Calculated properties

amorphous InGaZnO4 cooled from the melt at 270 K/ps, O atom (bonded to 1 In and 3 Zn; 3.61 Å from the defect) at interstitial H (charge +1; as a hydroxyl; nearest metals Ga at 2.3 Å, Ga at 2.7 Å, Zn at 2.7 Å, In at 2.8 Å and Zn at 3.0 Å) by DFT (r2SCAN) (remark: not checked against measurements; a learned potential made the glass; without the cell's charged background, about 0.2 eV higher per unit of positive charge; with the core hole its sign may differ) → initial-state contribution to the O 1s binding energy shift from the average over O atoms in the defect-free film -0.12 eV, change in the atom's initial-state O 1s binding energy on introducing the defect 0.21 eV
non-crystalline In-Zn oxide of metal composition In:Zn = 1:2, O atom (bonded to 1 In and 2 Zn; 3.40 Å from the defect) at an O vacancy holding one H (charge +1; as H on metal; the missing O was bonded to 2 In and 2 Zn; nearest metals Zn at 2.0 Å, Zn at 2.1 Å, In at 2.1 Å, In at 2.4 Å and Zn at 3.4 Å) by DFT (r2SCAN) (remark: not checked against measurements; a learned potential made the glass; without the cell's charged background, about 0.2 eV higher per unit of positive charge; with the core hole its sign may differ) → initial-state contribution to the O 1s binding energy shift from the average over O atoms in the defect-free film -0.29 eV, change in the atom's initial-state O 1s binding energy on introducing the defect 0.01 eV
amorphous In-Ga oxide (In:Ga = 3:1), O atom (bonded to 3 In and 1 Ga; 3.56 Å from the defect) at interstitial H (charge -1; as a hydroxyl; nearest metals In at 2.7 Å, In at 2.7 Å, In at 2.7 Å, In at 2.8 Å and In at 2.9 Å) by DFT (r2SCAN) (remark: not checked against measurements; a learned potential made the glass; it may ionize in a larger cell; metals trap two of the electrons, and in HSE06 such forms are almost never as stable as charge +1; without the cell's charged background, about 0.2 eV higher per unit of positive charge; with the core hole its sign may differ) → initial-state contribution to the O 1s binding energy shift from the average over O atoms in the defect-free film 0.33 eV, change in the atom's initial-state O 1s binding energy on introducing the defect 0.16 eV
amorphous oxide with a metal composition of In:Ga:Zn = 3:1:2, O atom (bonded to 1 In, 1 Ga and 1 Zn; 2.85 Å from the defect) at an O vacancy holding one H (charge -1; as H on metal; the missing O was bonded to 2 In and 1 Ga; nearest metals Ga at 1.8 Å, In at 2.2 Å, In at 2.4 Å, Ga at 3.4 Å and Zn at 3.5 Å) by DFT (r2SCAN) (remark: not checked against measurements; a learned potential made the glass; it may ionize in a larger cell; metals trap two of the electrons, and in HSE06 such forms are almost never as stable as charge +1; without the cell's charged background, about 0.2 eV higher per unit of positive charge; with the core hole its sign may differ) → initial-state contribution to the O 1s binding energy shift from the average over O atoms in the defect-free film -0.01 eV, change in the atom's initial-state O 1s binding energy on introducing the defect -0.24 eV